NiAuSn2Bi4 [R-3m] by r2SCAN+rVV10 => mass density 10.49 g/cc, energy above the convex hull of competing phases 169 meV atom⁻¹, cohesive energy Ec 3.17 eV per atom, density of states at the Fermi level 0.49 per eV per atom
Mn₃AlAs₃ [Cm] by r2SCAN+rVV10 => mass density 5.25 g/cc, energy above the convex hull of competing phases 106 meV atom⁻¹, cohesive energy Ec 3.69 eV per atom, density of states at the Fermi level 0.21 per eV per atom
KSbF₆ [Fm3̄m] by r2SCAN => mass density 2.46 g/cc, energy above the convex hull of competing phases 19 meV atom⁻¹, cohesive energy Ec 3.84 eV per atom [expt.: KSbF6 (cubic, Ia-3): density = 3.457 g/cm³]
Fe₂OF₄ [Amm2] by r2SCAN+U => mass density 3.61 g/cc, energy above the convex hull of competing phases 65 meV atom⁻¹
MgBeAl₂O₄F₂ [Pnma] by r2SCAN => mass density 3.52 g/cc, cohesive energy Ec 5.93 eV per atom
CoTi₂Se₄ [C2/m] by r2SCAN => mass density 5.88 g/cc, energy above the convex hull of competing phases 25 meV atom⁻¹, cohesive energy Ec 4.55 eV per atom, density of states at the Fermi level 0.46 per eV per atom
K3Ta2TcO8F [P4/mmm] by r2SCAN => mass density 6.28 g/cc, energy above the convex hull of competing phases 60 meV atom⁻¹, cohesive energy Ec 5.84 eV per atom, density of states at the Fermi level 0.17 per eV per atom
Rh₃SbTe₅ [P6₃/mmc] by r2SCAN+rVV10 => mass density 7.35 g/cc, energy above the convex hull of competing phases 309 meV atom⁻¹, cohesive energy Ec 3.84 eV per atom, density of states at the Fermi level 0.32 per eV per atom
FeGeTe₃ [R3̄] by r2SCAN+rVV10 => mass density 6.20 g/cc, energy above the convex hull of competing phases 66 meV atom⁻¹, cohesive energy Ec 3.32 eV per atom, density of states at the Fermi level 0.51 per eV per atom
MgAu2S2 [C222] by r2SCAN+rVV10 => mass density 7.13 g/cc, energy above the convex hull of competing phases 124 meV atom⁻¹, cohesive energy Ec 3.71 eV per atom
MoAgSi₂ [C2/m] by r2SCAN => mass density 7.10 g/cc, energy above the convex hull of competing phases 244 meV atom⁻¹, cohesive energy Ec 4.57 eV per atom, density of states at the Fermi level 0.41 per eV per atom
Li₂SrCr₂Se₅ [P2₁/m] by r2SCAN => mass density 4.75 g/cc, energy above the convex hull of competing phases 63 meV atom⁻¹, cohesive energy Ec 3.76 eV per atom